Computed values

compound; symmetry; theory; remark; energy of mixing from SbSeCl and SbSeI in the R-3m structure [meV/atom]
ClISb₂Se₂; No. 12; vdW-DF-cx; doubtful: it includes the strain energy of another functional's geometry; 0.579